Simulation summary

r2SCAN meta-GGA run on orthorhombic LiY4AlSi2 (Pmm2) finished: net spin moment = 0.1 μB/atom